With B3LYP-D4/C-PCM, we obtain for the intermediate in the aqueous cleavage of the Hf-O bond of Hf(OH)F2-OHf(OH)3 (a cluster model of HfO2) by HCl (3 further explicit waters, etchant at 1 mol/L, its parts already together, a path on which the metal first binds the new group; at this point: with the bond whole and a new group other than water on the metal) a Hf–O distance to the leaving group of 2.150 Å, a new Hf–Cl bond length of 2.549 Å and an angle θ between the newly formed bond and the bond to the leaving group (LG) of 89 °. Calculations on TS1 for Hf–O cleavage by HF in the HfO2 cluster model Hf(OH)3-OHf(OH)3 in aqueous solution (2 further explicit waters, etchant at 1 mol/L, a path on which the metal first binds the new group; at this point: Hf-F forms and H transfer) with B3LYP-D4/C-PCM yield a Hf–O distance to the leaving group of 2.140 Å, an imaginary frequency magnitude of 68 cm⁻¹, an interatomic distance r(Hf-F) for the developing bond of 3.214 Å and an angle between the forming bond and the leaving-group bond of 71 °. With ωB97X-D3(BJ), we obtain for the gas-phase reaction Hf(CH3O)3Cp + Si(OH)3(Si(OH)3) → Hf(Si(OH)3)(CH3O)2Cp + Si(OH)3(OCH3) (second reactant: a molecular model of an oxygen vacancy, which is an Si-Si bond; surface modeled: silica) a reacting Hf-O bond length in reactant 1 of 1.94 Å, a Mayer bond index for the Hf-O bond that reacts in the first reactant of 1.02, a Hirshfeld stockholder charge of the first reactant's hafnium atom of 0.73 e, a r_Si–Si (reacting bond, reactant 2) of 2.32 Å, a Mayer bond order for the Si-Si bond of the second reactant that undergoes reaction of 0.88 and a second reactant's Hirshfeld charge on the reaction-site silicon atom of 0.42 e.